First-principles data

When a surface Mo atom (bonded to O and 10 Mo, and to S of the adsorbate; 1.1 Å below the adsorbate-free surface's top heavy atom) beside intact adsorbed PhSH on Mo(110), with half a layer of O in threefold hollows (2×1) (coverage 0.89 per nm²) is calculated with PBEsol ΔSCF on r2SCAN+rVV10 geometries (remark: its lab check passed, but had no case like this), the core-level Mo 3d5/2 binding energy (from the Fermi level, calibrated to one measured line) is 228.04 eV and the core-level Mo 3d5/2 binding-energy shift (relative to the substrate's own line) is 0.15 eV.